DFT results

compound; space group; method; result
tetragonal PuPt2In7; I4/mmm, no. 139; DFT-r2SCAN; "C11 109 GPa; C12 62.6 GPa; C13 52.5 GPa; C33 116 GPa; C44 33.7 GPa; C66 42.6 GPa"
rhombohedral Sc3MgZn8; R3m, no. 160; DFT-r2SCAN; "C11 160 GPa; C12 54.2 GPa; C13 47.8 GPa; C33 167 GPa; C44 49.4 GPa; C14 -9.9 GPa"
rhombohedral MgCd4S5; R3m, no. 160; r2SCAN+rVV10; "C11 90.7 GPa; C12 50.8 GPa; C13 45.3 GPa; C33 97.3 GPa; C44 14.5 GPa; C14 -7.9 GPa"
orthorhombic La2Pd2Pt; Immm, no. 71; DFT-r2SCAN; "C44 9.9 GPa; C55 27.5 GPa; C66 35.4 GPa"
triclinic FeCo4Ni7; P-1, no. 2; DFT-r2SCAN; "C11 400 GPa; C12 149 GPa; C13 104 GPa; C22 370 GPa; C23 123 GPa; C33 417 GPa"
trigonal Cr2C; P-3m1, no. 164; DFT-r2SCAN; "C11 391 GPa; C12 37.2 GPa; C13 41.4 GPa; C33 315 GPa; C44 95.9 GPa; C14 -15.7 GPa"
orthorhombic Zr2P; Pnma, no. 62; DFT-r2SCAN; "C11 215 GPa; C12 120 GPa; C13 45.6 GPa; C22 217 GPa; C23 129 GPa; C33 184 GPa"
tetragonal Cu5Zn2Si; I4/mmm, no. 139; DFT-r2SCAN; "C11 207 GPa; C12 85.6 GPa; C13 146 GPa; C33 161 GPa; C44 95.9 GPa; C66 61.4 GPa"